First-principles data

CoNiAl2 (P21/m, No. 11) by HSE06 → electronic density of states near the Fermi level (within about 0.2 eV) 0.275 states/eV per atom
Nb3W3Ga2 (R32, No. 155), +1.5% biaxial strain in the (11-20) plane, other dimensions held by rSCAN → electronic density of states near the Fermi level (within about 0.2 eV) 0.978 states/eV per atom